| crystal | space group | system | method | result |
|---|---|---|---|---|
| In2Cu3SnSb3 | No. 8 | [010] axis strained uniaxially by +1.5% | DFT-r2SCAN | d_max from Cu to its first coordination shell 2.998 Å; average lateral strain -0.749 % |
| ordered In2.5Ga0.5Te4 | No. 82 | [001] axis strained uniaxially by +1.5% | DFT-PBEsol | volume 32 Å³ per atom |
| Hg2Cd4S3Se3 | No. 156 | +1.6% (0001) biaxial strain, out-of-plane dimension fixed | MVS | calculated electronic band gap 1.2 eV |
| Pb4CdS5 | I4 | - | DFT-HSE06 | calculated direct band gap 1.562 eV; directional harmonic mean hole mass ⟨1/mh*⟩⁻¹ 0.356 m_e |
| A15 Cr3Ru | Pm-3n | - | DFT-r2SCAN | volume 12 Å³ per atom |
| NiCo5Ge3 | No. 193 | at a pressure of 2 GPa | DFT-PBEsol | ΔV/V -0.882 % |
| Ba2Au2Zn | No. 12 | under biaxial strain of +1.6% in the (001) plane | DFT-PBEsol | DOS within ~0.2 eV of EF 0.664 states/eV per atom; ΔE vs. the undeformed cell 2.315 meV per atom; mean in-plane stress σ∥ (positive = tensile) 0.859 GPa |
| Ta5NbC3 | P31m | on the lattice of Hf5NbC3 | r2SCAN+D3(BJ)+SOC | DOS within ~0.2 eV of EF 0.225 states/eV per atom |
| Mg3Zn3Se5Te | No. 156 | - | DFT-r2SCAN | calculated electronic band gap 1.3 eV |
| CaMnAsH | No. 129 | at a pressure of 5 GPa | v2-sregTM | magnetic moment 0.4 Bohr magnetons per atom |
| Rb2SnH5F | No. 107 | - | DFT (LDA) | calculated direct band gap 1.930 eV |
| AgF2 | Immm | - | r2SCAN+D3(BJ) | d_max from Ag to its first coordination shell 2.119 Å |